GW (G₀W₀@PBE) run on NbSrNO2 (space group P4mm), +1.5% [100]/[001] shear strain finished: calculated E_gap = 2.91 eV [measured: unstrained NbSrNO2 (phase not stated): band gap = 1.8 eV]